Calculated properties

1. CH2OH on Ir(211) in the presence of preadsorbed Cp (1.6 × 10¹⁴ cm⁻²), surface cell area 1.82 nm²: r2SCAN+rVV10//rev-vdW-DF2 (remark: the same calculation in rev-vdW-DF2 missed its lab check on clean surfaces) formation energy (against CH4(g), H2O(g) and H2(g)) 0.33 eV